DFT results

Compound & Space group & Case & Theory & Average B nearest-neighbor distance [angstrom] \\
\hline
ScCoBC & Pmm2 & 1 + 1 superlattice & GGA-PBEsol & 1.622 \\